Simulation summary

crystal; case; theory; remark; result
amorphous InGaZnO4 (cooled at 270 K/ps); "Ga atom (neighbours O at 1.87, 1.87 and 1.91 Å; H at 1.51 Å; nearest metal In at 2.96 Å; 1.51 Å from the defect) at an O vacancy with one H 4.0 Å away (charge -1; as H on metal; the missing O was bonded to 2 In and 1 Ga; the metals nearest to the vacant site are Zn at 1.7 Å, In at 2.0 Å, In at 2.5 Å, Zn at 3.0 Å and Ga at 3.5 Å)"; r2SCAN ΔSCF; "not checked against measurements; a learned potential made the glass; it may ionize in a larger cell; metals trap two of the electrons, and in HSE06 such forms are almost never as stable as charge +1; without the cell's charged background, about 0.2 eV higher per unit of positive charge"; core-level Ga 2p binding-energy shift (relative to its element's mean in the defect-free film) -0.16 eV
amorphous In-Ga oxide (In:Ga = 1:5); "Ga atom (neighbours O at 1.87, 1.91, 1.91 and 1.95 Å; H at 1.74 Å; nearest metal Ga at 2.76 Å; 1.74 Å from the defect) at an O vacancy with two H 4.2 and 7.2 Å away (charge +2; as one H on metal and a hydroxyl; the missing O was bonded to 3 Ga; the metals nearest to the vacant site are Ga at 1.9 Å, Ga at 2.2 Å, Ga at 2.3 Å, Ga at 3.0 Å and Ga at 3.0 Å)"; HSE06 ΔSCF on r2SCAN geometries; "not checked against measurements; a learned potential made the glass; without the cell's charged background, about 0.2 eV higher per unit of positive charge"; core-level Ga 2p binding-energy shift (relative to its element's mean in the defect-free film) 0.06 eV
Al2O3/Al0.25Ga0.75N(0001); "Ga atom (bonded to 3 N at 1.92 to 1.95 Å and 1 S at 2.26 Å; bonded to the added S; 1.7 Å into the Al0.25Ga0.75N from the interface at the N face (000-1) of Al0.25Ga0.75N) at an N dangling bond (backed by two Ga and one Al) with S in place of the N (charge 0; 0.6 Å into the Al0.25Ga0.75N from the interface at the N face (000-1) of Al0.25Ga0.75N) in a stack"; r2SCAN ΔSCF on HSE06 geometries; "atoms' shifts narrowly missed their lab check; one small model of the interface; the glass has partly ordered"; core-level Ga 2p binding-energy shift (relative to the same atom without the defect) 0.07 eV
amorphous SiO2 on amorphous InGaZnO4; "Ga atom (bonded to 3 O at 1.85 to 1.94 Å and 2 Zn at 2.74 to 2.79 Å; 1.6 Å from the defect's centre; 2.8 Å into the amorphous InGaZnO4 from the interface) at an O vacancy (charge 0; 2.2 Å into the amorphous InGaZnO4 from the interface) in a stack"; HSE06 ΔSCF; "atoms' shifts narrowly missed their lab check; one small model of the interface"; core-level Ga 2p binding-energy shift (relative to the same atom without the defect) 0.02 eV
amorphous Ga-Zn mixed oxide with a molar Ga-to-Zn ratio of 5:1; "Ga atom (neighbours O at 1.88, 1.89, 1.93 and 1.98 Å; H at 1.68 Å; nearest metal Ga at 2.78 Å; 1.68 Å from the defect) at interstitial H (charge -1; as H on metal; nearest metals Ga at 1.7 Å, Ga at 1.8 Å, Ga at 2.8 Å, Ga at 3.0 Å and Ga at 3.6 Å)"; r2SCAN ΔSCF; "not checked against measurements; a learned potential made the glass; usually not the lowest form at this charge; includes a lasting rearrangement of the glass; without the cell's charged background, about 0.2 eV higher per unit of positive charge"; core-level Ga 2p binding-energy shift (relative to its element's mean in the defect-free film) -0.30 eV